Formula	Space group	Case	Method	Remark	Result
Pd-Cu-Ga compound PdCuGa	No. 107	-	LDA	doubtful: it includes the strain energy of another functional's geometry	heat of formation -0.36 eV atom⁻¹
Nb3CN2	No. 4	(010) surface, 15.6 Å film	PBEsol	-	electronic density of states near the Fermi level (within about 0.2 eV) 0.364 states/eV per atom
Y4BSeS2	No. 65	-	HSE06	-	electronic density of states near the Fermi level (within about 0.4 eV) 0.219 states/eV per atom; Voigt–Reuss–Hill shear modulus 62.92 GPa; VRH Young's modulus 152.3 GPa; maximum zone-centre phonon frequency ω_max of the modelled cell 460.3 cm⁻¹; energy relative to the composition-weighted average of Y4BSe3 and Y4BS3 in their Cmmm forms -22.13 meV atom⁻¹; Voigt-Reuss-Hill Poisson ratio ν_VRH 0.210
tantalum niobium carbide (TaNb2C3)	No. 129	(100) surface, 6.3 Å film	r2SCAN	-	surface energy γ 3.31 J m-2
tetragonal CsTcO4	-	(100) surface, 9.0 Å film	AM05	-	EA 3.62 eV
indium gallium sulfide (InGa3S4)	No. 160	Sn dopant on a Ga site (Sn_{Ga}) (site 1 of 3), 1 in 12	r²SCAN+rVV10	doubtful: the moment doesn't fit the electron count, so bands are partly filled on this k-mesh	total magnetic moment per cell 0.704 Bohr magnetons; maximum spin magnetic moment on a single atom 0.098 Bohr magnetons
PtSeTe	C2/m	In substituting for Pt (next to 6 Se), 8.33% In	revTPSS	-	electronic density of states near the Fermi level (within about 0.4 eV) 0.304 states/eV per atom
TiSnSSe3	-	neutral Se vacancy (V_{Se}) (site 5 of 6) in a sheet, 36-atom cell	r²SCAN+rVV10	doubtful	workfunction 5.63 eV
tin telluride (SnTe3)	No. 123	(110) surface, 9.4 Å film	MS-PBEl	-	workfunction 4.25 eV
lithium niobite (LiNbO2)	-	Ni dopant on a Li site (Ni_{Li}), 1 in 8	PBEsol	doubtful	calculated maximum gap around the Fermi energy 0.663 eV
In7AsSb6	No. 8	Sn dopant on an In site (Sn_{In}) (site 7 of 7), 1 in 21	PET-MAD-S 1.6 (machine-learned potential)	-	ΔE_sub 0.49 eV
SiO2	P1	neutral B interstitial, 24-atom cell, Si-rich	BLYP	doubtful: it includes the strain energy of another functional's geometry	ΔEf 2.73 eV
sodium barium ruthenium oxide (NaBa3Ru2O9)	No. 164	neutral Na self-interstitial (Na_{i}), 30-atom cell, from the pure elements	r²SCAN+SOC	-	ΔEf 0.73 eV
SnGe3Si	No. 8	In dopant on a Ge site (In_{Ge}) (site 1 of 6), 1 in 18	r2SCAN	-	ΔE_sub 0.53 eV
413 MAX phase Ti4AlN3	-	-	TM	-	calculated highest occupied to lowest unoccupied eigenvalue gap 0.000 eV
Sr2Sn3O8	C2/m	-	rigid-ion Morse (force field)	without LO-TO splitting	highest optical phonon frequency at Γ 737 cm⁻¹